Computed values

Y2RuPtZn (Imm2) by PET-OMat-S (machine-learned potential) -> lowest optical phonon at the zone centre (negative if imaginary) 101.3 cm⁻¹
rhombohedral Sb (R-3m), -0.5% biaxial strain in the (11-20) plane by HSE06 hybrid DFT (remark: doubtful: the k-mesh, or the interpolation on it, may be too coarse) -> density of states within about 0.2 eV of the Fermi level 0.050 states/eV per atom
MgCdGe$_{2}$As$_{4}$ (#82) by GGA-PBEsol -> volume 24.8 Å³/atom
Sn$_{2}$SiGe$_{3}$ (#156) by GGA-PBEsol -> bulk modulus 59 GPa